When C<sub>5</sub>H<sub>4</sub>N<sub>2</sub>O<sub>2</sub> (space group P2<sub>1</sub>/m, #11) is calculated with r²SCAN+rVV10 (remark: doubtful), the m<sub>e</sub>* is 2.98 m_e.
We ran rev-vdW-DF2 on Zr<sub>4</sub>SnS<sub>10</sub> (space group C2/m, #12) and found that its m<sub>e</sub>* is 0.61 m_e.
We ran AM05 on Rb<sub>3</sub>CoH<sub>6</sub> (space group Fm-3m, #225) and found that its m<sub>e</sub>* is 0.67 m_e.
We ran PBEsol on Ba<sub>3</sub>ZrTi<sub>2</sub>O<sub>9</sub> (space group Amm2, #38) (-0.5% biaxial strain in the (001) plane) and found that its m<sub>e</sub>* is 0.62 m_e.